{"formula": "O-deficient site (V_O) with 2 F added, close to the monoclinic HfO2(001)/a-SiO2 interface", "case": "in the amorphous SiO2, 2.0 Å away from interface 1", "xc": "HISS", "remark": "one site in one model; not checked against measurements", "passivation reaction energy (negative if exothermic) exchanging atoms with F2 molecules (Fermi level at mid-gap of monoclinic HfO2) [eV]": -7.69, "passivation reaction energy (negative if exothermic) from 2 HF, releasing H2 (Fermi level at mid-gap of monoclinic HfO2) [eV]": -1.61}